WC run on ordered AlP0.75As0.25 (R3m, rhombohedral), uniaxially strained by +1% along [11-20], zero transverse strain finished: theoretical smallest direct gap = 2.092 eV
PBE+D3(BJ) run on TaReS3Se (P3m1) finished: energy of formation = -0.75 eV/atom
PBEsol run on 4H-SiC (P63mc) finished: lattice constant a = 3.078 Å, lattice constant c = 10.07 Å, density = 3.223 g/cm³, mean distance to the nearest neighbour = 1.884 Å, shortest distance from C to its first shell of neighbours = 1.883 Å, longest distance from C to its first shell of neighbours = 1.894 Å; vs measured: a = 3.079, c = 10.073 Å (4H), density 3.2 g/cm³ (4-layer polytype, ceramic, sintered, mixed 4H/6H, powder with 1.69 wt% O)
r²SCAN run on KAlRu2O6 (Imm2, orthorhombic), (001) in-plane biaxial strain of +1% finished: longest distance from K to its first shell of neighbours = 2.568 Å, strain normal to the (001) plane = -0.854 %